Rb2Li4Gd4S9 (space group C2/m, #12) by r2SCAN meta-GGA → average volume per atom 23.4 Å3/atom
WTeO6 (space group R-3) by r2SCAN meta-GGA → average volume per atom 12.2 Å3/atom
SrCd(SO4)2 (space group P-3) by r2SCAN meta-GGA → average volume per atom 13.7 Å3/atom
Pt3Cu7 (space group C2/m, #12) by r2SCAN meta-GGA → average volume per atom 12.7 Å3/atom
Ag3CrF7 (space group Cmmm, #65) by r2SCAN+U → average volume per atom 14.0 Å3/atom
RbKAgSb (space group P21/m) by r2SCAN+rVV10 → average volume per atom 35.0 Å3/atom
HfZr3Bi4 (space group Pmmn) by r2SCAN+rVV10 → average volume per atom 25.3 Å3/atom
EuCr2(P2O7)2 (space group P-1, #2) by r2SCAN+U → average volume per atom 11.9 Å3/atom
Rb3Ce2PaTe6 (space group C2/m, #12) by r2SCAN+rVV10 → average volume per atom 39.4 Å3/atom
Na2MnHf2Se6 (space group C2/m, #12) by r2SCAN+rVV10 → average volume per atom 24.1 Å3/atom
ZrNb5C6 (space group C2/m) by r2SCAN meta-GGA → average volume per atom 11.5 Å3/atom
YTi2Co2 (space group I4/mmm, #139) by r2SCAN meta-GGA → average volume per atom 16.7 Å3/atom
Na3Li3CoBr8 (space group R-3m, #166) by r2SCAN+U+rVV10 → average volume per atom 23.8 Å3/atom
CaRu4P3 (space group P4/mmm, #123) by r2SCAN meta-GGA → average volume per atom 15.4 Å3/atom
PtGeTe (space group Pca21) by r2SCAN meta-GGA → average volume per atom 20.9 Å3/atom
Ba2CuAsP (space group Pmmn, #59) by r2SCAN+rVV10 → average volume per atom 28.5 Å3/atom
NaLa2NpO6 (space group P2_1/c, #14) by r2SCAN+U → average volume per atom 15.7 Å3/atom
BaRhZn2 (space group R3m, #160) by r2SCAN meta-GGA → average volume per atom 23.6 Å3/atom
NaCmSiO4 (space group Pnma, #62) by r2SCAN meta-GGA → average volume per atom 14.0 Å3/atom
BaAg2In2 (space group C2/c) by r2SCAN meta-GGA → average volume per atom 27.7 Å3/atom
ScFe6Zn6 (space group Immm, #71) by r2SCAN meta-GGA → average volume per atom 13.8 Å3/atom
Ca2Pt4InSb3 (space group P-4m2) by r2SCAN meta-GGA → average volume per atom 22.3 Å3/atom
MgMnGe2O6 (space group P21/c) by r2SCAN+U → average volume per atom 11.8 Å3/atom
ScNiGa (space group C2/m, #12) by r2SCAN meta-GGA → average volume per atom 15.7 Å3/atom